Calculations on YVO<sub>3</sub> (Pm-3m, #221) with v2-sregTM (remark: doubtful) yield a magnetic moment per atom of 0.4 Bohr magnetons per atom. With SevenNet-l3i5 (machine-learned potential), we obtain for Y<sub>3</sub>Si<sub>2</sub>C<sub>2</sub> (I4/mmm, #139) (in the U<sub>3</sub>Si<sub>2</sub>C<sub>2</sub> lattice) a frequency of the lowest Γ-point optical mode (negative values denote imaginary frequencies) of 71.35 cm-1. With PET-OMat-S (machine-learned potential), we obtain for La<sub>3</sub>Co<sub>7</sub>Pd<sub>2</sub> (R-3m, #166) (remark: without LO-TO splitting) a top zone-centre optical mode of 215 cm-1. With MACE-MPA-0 (machine-learned potential), we obtain for Sr2SnRuO6 (C2/m) a ΔE<sub>f</sub> of -2.1 eV per atom.